First-principles data

At the PET-OMat-S (machine-learned potential) level, yttrium holmium nitride (YHoN₂) (P4/mmm, No. 123) shows an energy of mixing from HoN and YN in the Fm-3m structure of 0.508 meV/atom.